DFT results

Within AM05, Al₅Mo (#182) (remark: doubtful: it includes the strain energy of another functional's geometry) is found to have a relative total energy (P321 phase taken as zero) of -3.15 meV/atom.